Computed values

At the r²SCAN level, the strontium calcium tin nitride Sr4Ca3Sn3N2 [Cmmm] shows a product of resistivity and electron mean free path along the least favourable axis of 984 ×10⁻¹⁶ Ω m².
According to r²SCAN, Mg2CuAu4 [I4/mmm] has a mean Bader atomic volume of magnesium of 5.7 Å^3, a mean Bader atomic volume of copper of 13.4 Å^3 and a mean Bader atomic volume of gold of 24.7 Å^3.
According to r²SCAN, Zr7In [Fm-3m] has a Zr 4d orbital occupancy per atom of 3.1, an occupied Zr 4d band center relative to the Fermi level of -1.32 eV, an In 5s orbital occupancy per atom of 1.1, an occupied In 5s band center relative to the Fermi level of -6.02 eV, an In 5p orbital occupancy per atom of 2.6 and an occupied In 5p band center relative to the Fermi level of -2.03 eV.
According to r²SCAN, Y2CoRuSi2 [P-4m2] has an Y 4d partial density of states at the Fermi level per eV per Y atom of 0.66, a Co 3d partial density of states at the Fermi level per eV per Co atom of 0.36, a Ru 4d partial density of states at the Fermi level per eV per Ru atom of 0.28 and a Si 3p partial density of states at the Fermi level per eV per Si atom of 0.18.
At the r²SCAN+rVV10 level, the lithium tin bromide Li2SnBr4 [C2/m] shows a VB1–VB2 splitting of 1.24 eV.
At the r²SCAN level, the Hf-Ru-In compound Hf2Ru3In [P4/mmm] shows a modulus of elasticity in shear of 98.9 GPa, a tensile modulus of 255 GPa, a Poisson's coefficient ν of 0.29, a density of 12.8 g cm⁻³, a K of 199 GPa and a universal anisotropy factor A_U of 0.11.
According to r²SCAN, N2H9InP2O8 [Fdd2] has a theoretical band-gap energy of 4.8 eV.
According to r²SCAN+U, the lanthanum nickel tin oxide La2NiSnO6 [P2_1/c] has a CBM effective mass of 2.40 mₑ.